{"compound": "tetragonal Al2CoCu", "space_group": "#123", "system": "substitutional ruthenium on the cobalt site, 12.5% Ru", "method": "vdW-DF-cx", "density of states within about 0.4 eV of the Fermi energy [states/eV per atom]": 0.449, "near-E_F spin polarization [%]": -0.03, "cell spin magnetic moment [Bohr magnetons]": 0.167, "largest atomic spin magnetic moment [Bohr magnetons]": 0.029}